clean (101) face of TiO$_2$ in the anatase structure, surface Ti atom (bonded to 5 O, and to F of the adsorbate; 0.6 Å below the adsorbate-free surface's top heavy atom) beside reacted SiF4 (split into F3Si (on O and Ti) and F (on Ti)), coverage = 0.86/nm2 by HSE06 ΔSCF on r²SCAN+rVV10 geometries (remark: its lab check passed, but had no case like this; its calibration, in a metal, may not carry over; other products may be lower; less sure, as electrons probably drifted into a level that the hole pulls down; less sure for a transition metal in a compound) -> Ti 2p3/2 binding energy (referenced to the vacuum level of the adsorbate-free surface, calibrated to one measured line) 464.23 eV